Simulation summary

Compound & Space group & Theory & Calculated electronic band gap [eV] \\
\hline
monoclinic ordered BiBr$_{0.5}$Cl$_{0.5}$ & C2/m, No. 12 & HSE06 hybrid DFT & 0.65 \\